Relaxed structures from a DFT study of the gas-phase abstraction Ni(dmap)2 + CH3 → Ni(CH3N(CH2)CH2CH(CH3)O)(dmap) + CH4; dmap: 1-dimethylamino-2-propoxide

They can include metastable forms and fragments. Learned potentials proposed many of the starting structures.

The reactants' complex (11 C, 27 H, 2 N, 1 Ni and 2 O atoms, doublet), relaxed in ωB97X-D3(BJ):
43
pbc="F F F"
Ni 0.205 -0.101 0.019
C -0.121 -0.45 -4.004
H 0.427 0.026 -4.835
H -1.143 -0.039 -3.971
H -0.195 -1.528 -4.209
C 0.574 -0.23 -2.663
H 1.608 -0.637 -2.751
O -0.124 -0.858 -1.631
C 0.673 1.257 -2.325
H -0.329 1.701 -2.419
H 1.368 1.818 -2.98
N 1.077 1.391 -0.905
C 2.524 1.176 -0.727
H 2.747 1.204 0.347
H 2.808 0.194 -1.126
H 3.101 1.96 -1.252
C 0.71 2.71 -0.367
H -0.371 2.86 -0.485
H 0.951 2.731 0.703
H 1.251 3.51 -0.904
C 0.052 0.495 4.022
H -0.875 1.081 3.91
H 0.868 1.195 4.257
H -0.066 -0.2 4.871
C 0.366 -0.24 2.722
H 1.295 -0.834 2.89
O 0.531 0.658 1.668
C -0.756 -1.206 2.344
H -1.708 -0.654 2.36
H -0.844 -2.076 3.023
N -0.538 -1.657 0.949
C 0.502 -2.698 0.868
H 1.437 -2.329 1.31
H 0.183 -3.609 1.408
H 0.675 -2.932 -0.19
C -1.783 -2.166 0.351
H -2.134 -3.061 0.897
H -2.553 -1.385 0.399
H -1.592 -2.406 -0.702
C -2.704 1.333 -0.218
H -2.115 1.467 0.693
H -3.665 1.84 -0.333
H -2.318 0.686 -1.01
